Simulation summary

1. IrCoRhAl4 [Amm2]: DFT-HSE06 density of states within about 0.4 eV of the Fermi level 0.296 states/eV per atom
2. covellite cupric sulfide [P6₃/mmc], P_S (4-fold site), 5.56% P-doped: DFT (LDA) density of states within about 0.4 eV of the Fermi level 0.334 states/eV per atom
3. Ru5CuAl6 [Immm], neutral O interstitial, 24-atom cell: DFT-r2SCAN density of states within about 0.4 eV of the Fermi level 0.401 states/eV per atom
4. hexagonal CuAl₅ [P6̄m2], Va_Al (q = 0) (site 2 of 3), supercell of 24 atoms: LAK density of states within about 0.4 eV of the Fermi level 0.366 states/eV per atom